Computed values

1. Pt2Cd2In3 [Cmc21], (010) surface: r²SCAN surface energy per unit area 0.66 J m-2